DFT (PBEsol) run on Pd2PtNi3 (space group R-3m) finished: mean atomic volume = 12.7 Å³/atom
PET-OMAD-S (machine-learned potential) run on Cu6PbWTe8 (space group F-43m) finished: formation enthalpy = -0.02 eV per atom
DFT (r2SCAN) run on Ag3CuHg2S8Si2 (space group P1, no. 1), at 0.5 GPa finished: mean atomic volume = 21.4 Å³/atom
SG4 run on Nb2SSe9Sn3 (space group P3m1, no. 156), (0001) biaxial strain, ε = +1.5% finished: near-Fermi-level density of states (DOS, window half-width ≈ 0.4 eV) = 0.324 states/eV per atom
DFT (r2SCAN) run on Se8Sn2TiW (space group C2/m, no. 12), (001) biaxial strain, ε = -1% finished: lattice parameter a = 12.93 Å, b-axis lattice constant = 7.746 Å, cell parameter along the c axis = 7.215 Å, crystal density = 6.017 g/cc, mean nearest-neighbor separation = 2.579 Å, d_min(Sn–first shell) = 2.734 Å
DFT-LDA run on Lu3Ru2Zn4 (space group C2/m, no. 12) finished: near-Fermi-level density of states (DOS, window half-width ≈ 0.2 eV) = 0.491 states/eV per atom
DFT (PBEsol) run on Al3As3InSb (space group P1, no. 1) finished: bulk elastic modulus = 63 GPa
rev-vdW-DF2 run on VSn3Se8 (space group P-3m1) finished: computed band-gap energy = 0.00 eV